DFT results

r2SCAN gives CaZnGa3 (space group I4mm, no. 107) a dNN(Zn–Ga) of 2.44 Å and a dNN(Ca–Ga) of 3.18 Å.

HSE06 gives LaCuZnFeO6 (space group Pc, no. 7) a calculated bandgap energy of 1.2 eV.

r2SCAN gives Cr2CoIr9 (space group P4/mmm, no. 123) a dNN(Co–Ir) of 2.68 Å, a dNN(Cr–Ir) of 2.68 Å and a minimum Ir–Ir interatomic distance of 2.68 Å.

r2SCAN gives Ce3NiPt2In3 (space group P-62m) an average QTAIM atomic volume of Ce of 20.7 Å3, an average QTAIM atomic volume of Ni of 17.7 Å3, an average QTAIM atomic volume of Pt of 27.2 Å3 and an average QTAIM atomic volume of In of 22.8 Å3.

r2SCAN+rVV10 gives BiHgSbS4 (space group C2/m) a dNN(Hg–S) of 2.36 Å, a dNN(Sb–S) of 2.49 Å and a dNN(Bi–S) of 2.62 Å.

HSE06 gives Sr2BiTe (space group Cmcm, no. 63) a calculated bandgap energy of 0.0 eV.

r2SCAN gives BaSr2In6 (space group P6/mmm, no. 191) an ε2^inter(0.5 eV) of 18, an ε2^inter(0.75 eV) of 20, an ε2^inter(1 eV) of 11, an ε2^inter(1.25 eV) of 10, an ε2^inter(1.5 eV) of 24 and an ε2^inter(2 eV) of 13.

r2SCAN gives ThCu3Al2 (space group Cmmm, no. 65) an average volume per atom of 16 A^3/atom.

r2SCAN+U predicts that KSrCeCl6 (space group P-31c, no. 163) has a me* (DOS) of 40 m_e, a Nc at 300 K of 6.3e+21 per cm³, a CB1–CB2 separation within the CBM spin channel of 0.00 eV, an exchange splitting between the conduction band minima of the two spin channels of 0.82 eV, a density of states effective mass of holes of 25 m_e and a valence band effective density of states Nv at 300 K of 3.1e+21 per cm³.

r2SCAN gives Fe3Co2Ga3 (space group R3m, no. 160) a mean Bader charge on iron atoms of 0.12 e, a mean Bader charge on cobalt atoms of -0.30 e and a mean Bader charge on gallium atoms of 0.08 e.

r2SCAN+rVV10 predicts that Rb3TlCe3Se8 (space group R-3m, no. 166) has a saturation magnetisation μ_0M_s of 0.040 T and a spin polarisation P(EF) of 95 %.

r2SCAN predicts that CsNa(BF4)2 (space group R-3, no. 148) has a ΔEf of -3.2 eV/atom.

r2SCAN+U gives ZnMnO3 (space group C2/m, no. 12) a separation of the two highest valence bands in the VBM spin channel of 0.21 eV.

r2SCAN gives Tl2SrPbO6 (space group R3) an energy separation between the two highest valence bands of 0.00 eV.

r2SCAN gives PuSi (space group Pnma) an ε2^inter(0.5 eV) of 25, an ε2^inter(0.75 eV) of 22, an ε2^inter(1 eV) of 23, an ε2^inter(1.25 eV) of 19, an ε2^inter(1.5 eV) of 18 and an ε2^inter(2 eV) of 15.

r2SCAN+rVV10 predicts that C26H34Cl4NOPPd (space group P1, no. 1) has a hole mass 9° off the a-axis of 38 m_e.